Calculated properties

Calculations on an O atom (bonded to 1 In, 1 Ga and 2 Zn; 3.68 Å from the defect) at interstitial H (charge +1; as a hydroxyl; nearest metals Zn at 2.2 Å, Zn at 2.4 Å, Zn at 2.7 Å, In at 2.7 Å and In at 2.9 Å) in InGaZnO4 with an amorphous structure with LAK on r²SCAN geometries (remark: such values missed their lab check; a learned potential made the glass) yield a quadrupole coupling C_Q of ¹⁷O of 1.12 MHz.
Calculations on an O atom (bonded to 3 In and 1 Zn; 3.87 Å from the defect) at an O vacancy holding two H (charge +2; as one H on metal and a hydroxyl; the missing O was bonded to 3 In and 1 Ga; nearest metals In at 2.2 Å, In at 2.2 Å, In at 2.3 Å, Ga at 2.4 Å and In at 3.1 Å) in amorphous In-Ga-Zn-O (In:Ga:Zn = 4:1:1) with r²SCAN (remark: such values missed their lab check; a learned potential made the glass) yield a quadrupole coupling C_Q of ¹⁷O of 1.50 MHz and a field-gradient asymmetry η of 0.64.
Calculations on an O atom (bonded to 2 In and 1 Ga; 2.87 Å from the defect) at an O vacancy (charge +2; the missing O was bonded to 3 In and 1 Zn; nearest metals In at 2.2 Å, In at 2.6 Å, Zn at 2.7 Å, In at 2.7 Å and In at 3.3 Å) in amorphous In-Ga-Zn-O (In:Ga:Zn = 2:1:1) with r²SCAN (remark: such values missed their lab check; a learned potential made the glass; includes a lasting rearrangement of the glass) yield a quadrupole coupling C_Q of ¹⁷O of 3.51 MHz and a field-gradient asymmetry η of 0.37.
With LAK on r²SCAN geometries, we obtain for an O atom (bonded to 3 In at 2.06 to 2.14 Å) in amorphous oxide of In and Ga in the atomic ratio 1:1 (defect-free, melt-quenched sample 4) (remark: such values missed their lab check; a learned potential made the glass) a quadrupole coupling C_Q of ¹⁷O of 3.72 MHz.
With LAK on r²SCAN geometries, we obtain for an O atom (bonded to 2 In and 1 Ga at 1.83 to 2.17 Å) in amorphous In-Ga oxide (In:Ga = 3:1) (defect-free, quenched sample 1) (remark: such values missed their lab check; a learned potential made the glass) a quadrupole coupling C_Q of ¹⁷O of 4.72 MHz.